compound & symmetry & case & theory & remark & result \\
\hline
rearranged OH-terminated amorphous InGaZnO$_4$ after adsorption of 5.2 HF/nm² & - & 1.16 nm² slab cell & r2SCAN+rVV10 & a rebuilt layer, which a real surface needn't reach; one patch of a glass that a learned potential made & average Bader charge, before surface modification, on surface Ga atoms that receive 1 added F 1.93 e; final-state mean Bader charge of surface gallium bonded to 1 added F 1.99 e; mean Ga–O back-bond length before modification, for back bonds that stay intact, surface Ga bonded to 1 of the added F 1.845 Å; d$_{bb}$(Ga–O), mean over intact back bonds, after modification, surface Ga bonded to 1 added F 1.860 Å \\
gaseous trimethyl(methylcyclopentadienyl)platinum (Pt(MeCp)Me3) & - & Pt atom (bonded to 8 C), in the isolated-molecule limit & r2SCAN ΔSCF on r2SCAN+rVV10 geometries & its lab check passed, but lacked some of these elements; its calibration, in a metal, may not carry over; less sure for a transition metal in a compound & Pt 4f7/2 ionization potential (IP, relative to vacuum, aligned to one experimental line) 79.00 eV \\
gas-phase dissociative ionization e⁻ + EtCOMe → CH3CH2C(O)CH2 + H⁺ + 2 e⁻ & - & parent molecule: 2-butanone & ωB97M-V//ωB97X-D3(BJ) & - & thermodynamic energy threshold E$_{thr}$ at 0 K 17.53 eV \\
reaction CoCp(CO)* → Co(CO)* + (Cp)* on Co(0001) & - & - & RPBE//rev-vdW-DF2 & the saddle has no imaginary mode on a rigid slab; the barrier may be far too high, as the path may not begin at the reactant's lowest pose & reaction barrier measured from the adsorbed reactant 1.32 eV \\
layered hexagonal (held flat) Al0.75Sc0.25N with Y on 16.7% of the cation sites & - & clamped to the wurtzite phase's (0001) plane at -2% biaxial strain, one quasi-random Al28Sc12Y8N48 cell & r2SCAN+rVV10 & - & effective coordination number (ECN) of N 3.2; average length of bonds to N 1.906 Å \\
adlayer of atomic Si on Mo/Si-terminated tetragonal MoSi2(110) & - & slab cell with a surface area of 1.25 nm² & rev-vdW-DF2 & - & work function Φ at 13.6 nm⁻² 4.53 eV; Δq$_{Bader}$ per adsorbate (mean, negative for electron gain) at 13.6 nm⁻² -0.03 e \\
gaseous PMe2(NCO) & - & name: (isocyanato)dimethylphosphine & B2GP-PLYP-D3(BJ)//ωB97X-D3(BJ) & not checked against measurements; the ion is at best metastable; a dipole-bound anion wouldn't show in this basis & electron affinity (adiabatic, anion in loosely held pieces) 0.04 eV \\
decomposition of chemisorbed or physisorbed CH$_3$I to surface-bound CH$_3$ and I on Al/Co-terminated CoAl(110) & - & - & harmonic transition-state theory on r2SCAN+rVV10//rev-vdW-DF2 & the same calculation in rev-vdW-DF2 missed its lab check on barriers; the energy of spin polarization is rev-vdW-DF2's; the program warned about an electronic state; the slab's lower magnetic state isn't used & log10 of the forward rate constant in s⁻¹ at 200 °C 7.5; log10 of the forward rate constant in s⁻¹ at 300 °C 8.5; log10 of the forward rate constant in s⁻¹ at 400 °C 9.3; log₁₀(k_−1/s⁻¹), reverse step, per site with θ = 1 for each reacting adsorbate, T = 300 °C -7.4; log10 of the reaction probability per gas-surface collision at 300 °C 0.0 \\
In-Ga-Zn oxide (amorphous, 10:1:1 metal atomic ratio) & - & O atom (neighbours Ga at 1.85 Å (which has 4 O), In at 2.04 Å (5 O), In at 2.22 Å (5 O); 2.87 Å from the defect) at an O vacancy (charge +2; the missing O was bonded to 3 In; nearest metals In at 2.3 Å, In at 2.5 Å, In at 3.0 Å, In at 3.2 Å and In at 3.5 Å), spectral broadening 1 eV, measured ZnO peak used as the energy calibration standard & LAK with a full core hole on r2SCAN geometries & not checked against measurements; a learned potential made the glass & O K-edge σ$_{abs}$ at peak 1 of 3 0.70 Mb; O K-edge XANES peak height (absolute cross section, 2nd of 3 peaks) 0.72 Mb; O K-edge absorption cross section at the 3rd of 3 peaks 0.76 Mb \\
orthorhombic Pca2₁ HfO$_2$ & - & (111) layer biaxially strained by -1% & r2SCAN+rVV10 & not checked against measurements & unit-cell edge length a 5.207 Å; lattice parameter b 4.999 Å; lattice constant c 5.027 Å \\
low quartz (SiO$_2$) & - & As dopant on a Si site adjacent to a Ge dopant on a Si site, charge 0, spin 1/2, about C1 symmetry, nucleus: O with 2 Si at 1.60 Å, 4.22 Å from the atom with the most spin & r2SCAN on HSE06 geometries & this charge is never the stable one; in a test radical the isotropic part was over 25% off the all-electron value & ¹⁷O isotropic hyperfine coupling constant -7.67 MHz; ¹⁷O anisotropic hfi parameter (A∥ − a)/2 -2.33 MHz \\
a-Al$_2$O$_3$ with an OH site density of 7.2 sites/nm² & - & reaction C4H10O3P* + H* → BuPO3H2 at a full inhibitor layer of butylphosphonic acid (bound by BuPO3H2 + OH* → PC4H10O3* + H2O; 5.4 per nm²), in-plane cell area 1.11 nm² & rev-vdW-DF2//r2SCAN+rVV10 & r2SCAN+rVV10 missed its lab check on layers' densities and losses; a higher saddle may lie on the way; one patch of a glass that a learned potential made; the slab has a lower form & activation barrier 1.09 eV \\
I⁻ production by DEA to gas-phase LaCl$_2$I with LaCl$_2$ as the neutral fragment & - & - & ωB97M-V//ωB97X-D3(BJ) & not checked against measurements & thermodynamic energy threshold E$_{thr}$ at 0 K 0.94 eV \\
In-Ga-Zn oxide (amorphous, 3:1:2 metal atomic ratio) & - & O atom (bonded to 1 In and 3 Zn; 3.20 Å from the defect) at interstitial H (charge -1; as a hydroxyl; nearest metals Zn at 2.5 Å, Ga at 2.9 Å, In at 2.9 Å, Ga at 2.9 Å and In at 3.0 Å) & HSE06 on r2SCAN geometries & such values missed their lab check; a learned potential made the glass; it may ionize in a larger cell; metals trap two of the electrons, and in HSE06 such forms are almost never as stable as charge +1 & electric quadrupole coupling constant C_Q of the O-17 nucleus 3.11 MHz \\
4H-SiC & No. 186 & Mn dopant on a Si site, at a hexagonal (h) Si lattice site, total spin moment 2 μB in the +1 charge state and 3 μB in the 0 charge state & HSE & such values missed their lab check & PL band width W(0 K) for electron capture by the +1 state 0.42 eV; emission linewidth at 0 K for hole capture by the 0 charge state 0.37 eV \\
F⁻ production by DEA to gas-phase WF$_3$Cl$_2$ with WF$_2$Cl$_2$ as the neutral fragment & - & - & r2SCAN-D4//ωB97X-D3(BJ) & not checked against measurements & thermodynamic energy threshold E$_{thr}$ at 0 K 1.76 eV \\
the first intermediate in the aqueous cleavage of the Si-N bond of Si(NHSiH3)3-NH2 (a cluster model of silicon nitride) by HF with H3O⁺ & - & 3 further explicit waters, etchant at 1 mol/L, its parts already together, associative path; at this point: adduct & B3LYP-D4/C-PCM & - & Si-N bond distance (bond to the leaving group) 1.997 Å; new Si–F bond length 1.763 Å; ∠(new bond, bond to LG) 180 ° \\
clean RuAl(110) surface & - & C atom (in C6H18N3Sn; bonded to 3 H and N; C-N 1.44 Å; one of 5 alike) of reacted Sn(NMe2)4 (split into C6H18N3Sn (on Al and Ru) and C2H6N (on Al and Ru)), at a coverage of 1.00/nm² & RPBE ΔSCF on r2SCAN+rVV10 geometries & not checked against measurements; other products may be lower & Fermi-referenced carbon 1s binding energy plus the adsorbate-free surface's work function, minus the 1s binding energy of carbon bonded to 3 H and N in gaseous Sn(NMe2)4 -1.24 eV \\
ferroelectric o-phase (Pca21) Hf$_{0.5}$Zr$_{0.5}$O$_2$ (001) layer between two grounded Ti-terminated TiN (111) contacts & - & 8 cation layers thick, ordered alloy, rock-salt TiN strained to match the film, abrupt interfaces, single domain, polarization referenced to cubic fluorite, 1/2 extra F per outermost cation at the top interface, polarization pointing away from that interface & spin-polarized r2SCAN+rVV10 on geometries relaxed without spin & the same calculation in HSE06 missed its lab check & electron injection barrier at the electrode from which the polarization points away 0.56 eV; Φ$_n$ (P pointing toward the interface) 0.53 eV; hole SBH at the interface on the tail side of the polarization vector 4.03 eV; φ$_{Bp}$ at the interface where P points from the film into the electrode 4.06 eV \\
TaC & No. 225 & randomly distributed W_Ta substitutional defects, 6% of Ta sites, equivalent to 2.9 per 100 total lattice sites, no thermal vibrations, isotropic average & LDA + Kubo-Greenwood on PBEsol geometries & not checked against measurements & ρ$_0$ 6.4 μΩ cm; residual resistivity per unit defect concentration 2.2 μΩ cm per % of sites \\
polar o-ZrO$_2$ with 6.25% of the cations replaced by Nd and 1.56% of the O sites left vacant as compensation & - & (001) layer strained biaxially by +2%, random alloy modelled by a single Zr$_{30}$Nd$_2$O$_{63}$ SQS, no domain walls, long axis as 1 and polarization direction as 3, fluorite taken as the nonpolar reference & r2SCAN+rVV10 & not checked against measurements & elastic modulus C44 76 GPa; elastic modulus C55 57 GPa; elastic modulus C66 86 GPa \\
bixbyite In2O3 & Ia-3 & N on O's site, charge +3, spin 1, about C1 symmetry, nucleus: O with 4 In at 2.06 to 2.30 Å, 3.22 Å from the atom with the most spin & r2SCAN on HSE06 geometries & - & oxygen-17 quadrupole coupling constant (QCC) -1.57 MHz; local spin population from Voronoi analysis 0.025 electrons \\
V_O with added S near the a-SiO$_2$/a-InGaZnO$_4$ interface & - & in the amorphous InGaZnO$_4$, 1.3 Å away from interface 1 & r²SCAN & one site in one model; a metastable level in HSE06; the glass itself may hold the carrier; includes a wider rearrangement of the stack; the same calculation in HSE06 missed its lab check & +4/+3 CTL referenced to the VBM of amorphous InGaZnO$_4$ 1.03 eV; +3/+2 CTL referenced to the VBM of amorphous InGaZnO$_4$ 0.43 eV; +2/+1 CTL referenced to the VBM of amorphous InGaZnO$_4$ 1.48 eV; +1/0 CTL referenced to the VBM of amorphous InGaZnO$_4$ 0.32 eV \\
decomposition of chemisorbed or physisorbed C$_2$H$_2$ to surface-bound CHC and H on Si/Ti-terminated Ti$_5$Si$_3$(0001) & - & - & optB88-vdW//rev-vdW-DF2 & the same calculation in rev-vdW-DF2 missed its lab check; its magnetic state may differ from rev-vdW-DF2's; the program warned about an electronic state; the barrier may be too low, as DFT didn't follow the whole path & E$_{TS}$ − E(gas-phase reactant) -3.11 eV \\
gaseous CuCp2 & - & name: bis(cyclopentadienyl)copper & ωB97M-V//ωB97X-D3(BJ) & not checked against measurements; the double hybrid and the other functionals disagree & EA_ad (rearranged anion structure) 2.18 eV \\
Al(CH$_3$)$_3$I* dissociation into Al(CH$_3$)$_2$I* and CH$_3$* on Mo(110) & - & - & harmonic transition-state theory on RPBE//rev-vdW-DF2 & an adsorbate has partly split; a pose with a barely broken bond is lower; a reactant or product has no intact minimum; further bonds break past the saddle & log10 of the forward rate constant in s⁻¹ at 200 °C 8.8; log10 of the forward rate constant in s⁻¹ at 300 °C 9.4; log10 of the forward rate constant in s⁻¹ at 400 °C 9.9 \\
interstitial H near the interface of SiO2 on Si(111) & - & 2.5 Å into the Si from interface 2, bonded to 2 Si at charge +1, bonded to 1 Si at charge -1, Fermi level at the VBM of Si, against H2 molecules & HSE & one site in one model; not checked against measurements & ΔE$_f$, charge state +1 0.88 eV; ΔE$_f$, charge state 0 1.81 eV; ΔE$_f$, charge state -1 2.43 eV \\
exchange reaction TaBr$_5$(g) + AlH$_3$(g) → TaHBr$_4$(g) + AlH$_2$Br(g) & - & - & PBE0-D3(BJ)//ωB97X-D3(BJ) & not checked against measurements & H(TS) − ΣH(isolated starting reactants) at 298 K for step 2 of 2 on the singlet path -105.5 kJ mol⁻¹ \\
solid Cu(C7H10)(C5F7O2) (C7H10 has SMILES C=C(C)C#CCC, C5F7O2 has SMILES O=C(C(F)=C([O-])C(F)(F)F)C(F)(F)F) & - & molecular crystal, space group P21/c, Z = 4 in the primitive cell & r2SCAN+rVV10//rev-vdW-DF2 & the same calculation in rev-vdW-DF2 missed its lab check on differences between like compounds; melting and decomposition are ignored & vapour pressure at 25 °C expressed as log₁₀(p/Pa) -3.5; vapour pressure at 75 °C expressed as log₁₀(p/Pa) -0.4; vapour pressure at 125 °C expressed as log₁₀(p/Pa) 1.9; equilibrium sublimation temperature at p = 1 Torr 404 K \\
Al$_3$Ta & No. 139 & vacancy on the Al sublattice, Al(4d) site in the D0_22 phase & r2SCAN + defect scattering theory & not checked against measurements; only the initial slope, as a whole at.% may add far less; may not be converged with the cell's size; spin-orbit coupling would change it & orientationally averaged specific residual resistivity (dilute limit) 67.8 μΩ cm per at.%; a-axis residual resistivity per atomic percent in the dilute limit 34.0 μΩ cm per at.%; out-of-plane (c-axis) residual resistivity per at.%, dilute limit 135 μΩ cm per at.% \\
In-Ga-Zn oxide (amorphous, 5:1:6 metal atomic ratio) & - & In atom (bonded to 5 O; to 4 O without the defect; 2.61 Å from the defect) at interstitial H (charge -1; as a hydroxyl; nearest metals Zn at 2.3 Å, Zn at 2.3 Å, Zn at 2.5 Å, In at 2.6 Å and Ga at 2.7 Å) & LAK on r2SCAN geometries & such values missed their lab check, which had only other elements; a learned potential made the glass; it may ionize in a larger cell; metals trap two of the electrons, and in HSE06 such forms are almost never as stable as charge +1; includes a lasting rearrangement of the glass; the sign means little, as η is near 1 & ¹¹⁵In NQCC (C_Q) 163 MHz \\
reaction H2* + Cl* → HCl* + H* on Al-terminated θ-CuAl2(001) precovered with 9.6 Cl per nm² & - & slab cell with a surface area of 1.46 nm² & optB88-vdW//rev-vdW-DF2 & not checked against measurements; the surface itself rearranges; an adsorbed state may be short-lived; the layer has a lower arrangement that the search missed; may include a further rebuilding of the surface & reaction energy with each species adsorbed separately 0.73 eV \\